First-principles data

crystal, system, theory, remark, 2D density of O(film)···W(electrode) close contacts [per nm²], d_min(O_film–W_electrode) [Å], mean contact distance d(O_film–W_electrode) [Å], 2D density of Zr(film)···W(electrode) close contacts [per nm²], d_min(Zr_film–W_electrode) [Å], mean contact distance d(Zr_film–W_electrode) [Å]
short-circuited W(110)/Hf0.5Zr0.5O2(001)/W(110) capacitor with a polar Pca2_1 film, "8 cation planes thick, ordered alloy, bcc W strained to fit the film, abrupt single-domain model, polarization counted from cubic fluorite, with Mo in place of all the outermost cations and 1 O added for each outermost cation at its top interface, polarized toward the top interface, at the interface that the polarization points away from", r2SCAN+rVV10, not checked against measurements, 18.9, 2.06, 2.18, 13.9, 2.94, 3.43